Q: What does DFT (r2SCAN) give for F_i in low-density a-InGaZnO4 (ρ = 5.24 g/cm³) (site where it relaxes to a fluoride ion in the -1 charge state, F coordinated to Zn (1.94 Å) and Ga (2.02 Å), Fermi level at the CBM, relative to ½F2) (remark: a learned potential made the glass; not checked against measurements; one site in one model; includes a lasting rearrangement of the glass)?
A: The ΔE_f (charge -1) is -3.22 eV.

Q: What does optB88-vdW//rev-vdW-DF2 give for SiHN(C(CH3)(NCH3))(CH3) adsorbed on the Ru(10-11) surface (remark: the same calculation in rev-vdW-DF2 missed its lab check; some starts fell apart, so it may be short-lived)?
A: The formation energy referenced to gas-phase CH4, NH3, SiH4 and H2 is 0.30 eV.

Task: estimate the rev-vdW-DF2 result for MoO((CH3)3CN) on Mo(110) (remark: this method missed its lab check; a ligand is bound by another atom than usual).
Answer: formation energy (reference states: Mo(s), CH4(g), NH3(g), H2O(g), H2(g)) 0.18 eV